DFT results

Within harmonic phonons (r2SCAN+U, with PBEsol+U's Born charges), Li2NiMnO4 (space group P2/c, monoclinic) is found to have a lowest optical phonon at Γ (negative if imaginary) by r2SCAN+U of 183 cm⁻¹, a highest phonon at Γ without the LO shift by r2SCAN+U of 629 cm⁻¹, a lowest phonon among the waves that double the cell (negative if imaginary) by r2SCAN+U of 84 cm⁻¹, a most imaginary phonon (negative, or 0 if there is none) by r2SCAN+U of 0 cm⁻¹, a top of the phonon spectrum by r2SCAN+U of 685 cm⁻¹ and a mean phonon frequency by r2SCAN+U of 384 cm⁻¹. Within r2SCAN+U, harmonic, orthorhombic calcium titanium trioxide (space group Pnma, orthorhombic) is found to have a lowest optical phonon at Γ (negative if imaginary) by r2SCAN+U of 94 cm⁻¹, a highest phonon at Γ without the LO shift by r2SCAN+U of 811 cm⁻¹, a lowest phonon among the waves that double the cell (negative if imaginary) by r2SCAN+U of 87 cm⁻¹, a most imaginary phonon (negative, or 0 if there is none) by r2SCAN+U of 0 cm⁻¹, a top of the phonon spectrum by r2SCAN+U of 811 cm⁻¹ and a mean phonon frequency by r2SCAN+U of 348 cm⁻¹. Within harmonic phonons (r2SCAN+U, with PBEsol+U's Born charges), Li2NiTiO4 (space group P2/c, monoclinic) is found to have a lowest optical phonon at Γ (negative if imaginary) by r2SCAN+U of 140 cm⁻¹, a highest phonon at Γ without the LO shift by r2SCAN+U of 717 cm⁻¹, a lowest phonon among the waves that double the cell (negative if imaginary) by r2SCAN+U of 92 cm⁻¹, a most imaginary phonon (negative, or 0 if there is none) by r2SCAN+U of 0 cm⁻¹, a top of the phonon spectrum by r2SCAN+U of 768 cm⁻¹ and a mean phonon frequency by r2SCAN+U of 379 cm⁻¹. Within harmonic phonons (r2SCAN+U, with PBEsol+U's Born charges), orthorhombic Li3CrF6 is found to have a lowest optical phonon at Γ (negative if imaginary) by r2SCAN+U of 76 cm⁻¹, a highest phonon at Γ without the LO shift by r2SCAN+U of 641 cm⁻¹, a lowest phonon among the waves that double the cell (negative if imaginary) by r2SCAN+U of 51 cm⁻¹, a most imaginary phonon (negative, or 0 if there is none) by r2SCAN+U of 0 cm⁻¹, a top of the phonon spectrum by r2SCAN+U of 667 cm⁻¹ and a mean phonon frequency by r2SCAN+U of 327 cm⁻¹. Fe4(OH)F7 (space group P1, triclinic) was studied in harmonic phonons (r2SCAN+U, with PBEsol+U's Born charges), where its lowest optical phonon at Γ (negative if imaginary) by r2SCAN+U equals 111 cm⁻¹, its highest phonon at Γ without the LO shift by r2SCAN+U equals 3540 cm⁻¹, its lowest phonon among the waves that double the cell (negative if imaginary) by r2SCAN+U equals 84 cm⁻¹, its most imaginary phonon (negative, or 0 if there is none) by r2SCAN+U equals 0 cm⁻¹, its top of the phonon spectrum by r2SCAN+U equals 3561 cm⁻¹ and its mean phonon frequency by r2SCAN+U equals 380 cm⁻¹. Li3CoF6 (space group Pna2_1, orthorhombic) was studied in harmonic phonons (r2SCAN+U, with PBEsol+U's Born charges), where its lowest optical phonon at Γ (negative if imaginary) by r2SCAN+U equals 74 cm⁻¹, its highest phonon at Γ without the LO shift by r2SCAN+U equals 620 cm⁻¹, its lowest phonon among the waves that double the cell (negative if imaginary) by r2SCAN+U equals 49 cm⁻¹, its most imaginary phonon (negative, or 0 if there is none) by r2SCAN+U equals 0 cm⁻¹, its top of the phonon spectrum by r2SCAN+U equals 637 cm⁻¹ and its mean phonon frequency by r2SCAN+U equals 310 cm⁻¹.